{"formula": "low-density amorphous InGaZnO4 (4.75 g/cm³)", "case": "O atom (bonded to 1 In and 2 Ga; 2.64 Å from the defect) at an O vacancy holding one H (charge -1; as H on metal; the missing O was bonded to 2 In and 1 Ga; nearest metals Ga at 1.6 Å, In at 2.3 Å, Ga at 3.3 Å, In at 3.6 Å and In at 3.7 Å)", "xc": "HSE06 on r2SCAN geometries", "remark": "such values missed their lab check; a learned potential made the glass; metals trap two of the electrons, and in HSE06 such forms are almost never as stable as charge +1", "quadrupole coupling C_Q of ¹⁷O [MHz]": 5.61}